1. MgLaAg₂ in R3̄m: r²SCAN intrinsic resistivity at 300 K 28 uOhm cm
2. TiPd₄ in I4/m, at the lattice parameters of TiCu₄: r²SCAN intrinsic resistivity at 300 K 35 uOhm cm
3. Zr₂CB in P4mm: r²SCAN intrinsic resistivity at 300 K 13 uOhm cm
4. LaAuSi₂ in R3̄m, at the lattice parameters of LaRhSi₂: GGA-PBEsol intrinsic resistivity at 300 K 30 uOhm cm
5. Nb2SiP in P4mm: r²SCAN intrinsic resistivity at 300 K 33 uOhm cm
6. TiSiTaC3 in Imm2: GGA-PBEsol intrinsic resistivity at 300 K 24 uOhm cm
7. ZrTi₂Ru₃ in P4/mmm: r²SCAN intrinsic resistivity at 300 K 7 uOhm cm
8. Ti3NbIr2 in Cmmm: r²SCAN intrinsic resistivity at 300 K 18 uOhm cm
9. BaPdSnSi₂ in I4mm, at the lattice parameters of BaPdGeSi₂: r²SCAN intrinsic resistivity at 300 K 18 uOhm cm
10. LaIr₂B₂C in I4/mmm: GGA-PBEsol intrinsic resistivity at 300 K 14 uOhm cm
11. YCu4Al in F-43m: GGA-PBEsol (remark: doubtful) intrinsic resistivity at 300 K 48 uOhm cm
12. CaMgAl₄ in F4̄3m: r²SCAN intrinsic resistivity at 300 K 12 uOhm cm
13. CaRhNiGa₂ in I4̄m2: r²SCAN intrinsic resistivity at 300 K 17 uOhm cm
14. LuB2C2 in P4/mbm: GGA-PBEsol intrinsic resistivity at 300 K 16 uOhm cm
15. BaZrCu in P4/nmm: GGA-PBEsol intrinsic resistivity at 300 K 98 uOhm cm
16. ZrTi₂Pd in P4/mmm: r²SCAN intrinsic resistivity at 300 K 41 uOhm cm
17. NbVW in P4/nmm: GGA-PBEsol intrinsic resistivity at 300 K 15 uOhm cm
18. Zr₄CN₃ in Pmmm: GGA-PBEsol intrinsic resistivity at 300 K 13 uOhm cm
19. Sr2YS3 in P-3m1, on the lattice of Ca2YS3: GGA-PBEsol intrinsic resistivity at 300 K 23 uOhm cm
20. ordered Ta₂Ga₀.₅In₀.₅C in P6̄m2, at the lattice parameters of Ta₄GaAlC₂: GGA-PBEsol intrinsic resistivity at 300 K 18 uOhm cm
21. LaY₂ZrO in P4/mmm: r²SCAN intrinsic resistivity at 300 K 62 uOhm cm
22. orthorhombic NiSi in Pnma, (001)-plane biaxial strain: +1.5%: r²SCAN intrinsic resistivity at 300 K 9 uOhm cm; vs experiment: unstrained NiSi (Pnma): resistivity = 14 μΩ cm
23. HfZrTi2Si2 in Cm: GGA-PBEsol intrinsic resistivity at 300 K 27 uOhm cm
24. Ti₂AuZn in I4/mmm, at the lattice parameters of Ti₂PdZn: r²SCAN intrinsic resistivity at 300 K 23 uOhm cm